DFT results

At the transition-state theory on r2SCAN+rVV10 level, the reaction [C4H10O2Si]H* + Hf(NMe2)4 → [C4H10O2Si]Hf(NMe2)3* + HNMe2 (Hf(NMe2)4 = tetrakis(dimethylamido)hafnium) at a full inhibitor layer of butyltrihydroxysilane (bound by Si(nBu)(OH)3 + H* → SiC4H11O2* + H2O; 2.8 per nm²), less one molecule per cell, on amorphous SiO2 with 4.1 OH per nm² (1.45 nm² cell, gas at 10 Pa) (remark: not checked against measurements; from a constrained structure, not a true saddle; one patch of a glass that a learned potential made; the slab has a lower form; with estimated vibrations) shows a log10 of the site-normalised net rate (s⁻¹) at 150 °C, parallel reactions not considered of 4.1, a log10 of the site-normalised net rate (s⁻¹) at 250 °C, parallel reactions not considered of 3.8 and a log10 of the site-normalised net rate (s⁻¹) at 350 °C, parallel reactions not considered of 2.6.